First-principles data

## monoclinic Bi₄SSe₅ (space group C2/m)
PET-OMat-S+D3(BJ) (machine-learned potential) results
formation energy: -0.41 eV/atom

## trigonal TaMoS₃Se (space group P3m1), neutral Se-on-S antisite defect (site 2 of 3), 24-atom cell
PBE+D3(BJ) results
remark: doubtful
density of states within about 0.4 eV of the Fermi level: 0.349 states/eV per atom

## trigonal AlGa₅P₆ (aluminum gallium phosphide) (space group P31m)
WC results
remark: doubtful: it includes the strain energy of another functional's geometry
formation energy: -0.41 eV/atom

## intermetallic Mg₃Cd, slab cut parallel to the (111) plane, about 13 Å thick, with Sn for the outermost Cd
DFT-PBEsol results
remark: doubtful
work function: 3.73 eV

## diamond cubic Si (space group Fd-3m), (110) surface, 17.4 Å film, hydrogen-capped
rev-vdW-DF2 results
ionization energy: 4.67 eV

## chalcopyrite CuInS₂(110) surface (space group I4̄2d), 5.8 Å film
DFT-r2SCAN results
electron affinity: 4.12 eV
experiment: CuInS2 (chalcopyrite, I-42d): electron affinity 4.04 eV

## RhO2 (space group P42/mnm), neutral Rh vacancy, 24-atom cell
DFT-PBE results
density of states within about 0.4 eV of the Fermi level: 0.672 states/eV per atom

## In4GaAlP6 (space group P1), neutral H interstitial, 36-atom cell, from the pure elements
DFT-PBEsol results
remark: doubtful
formation energy: 1.42 eV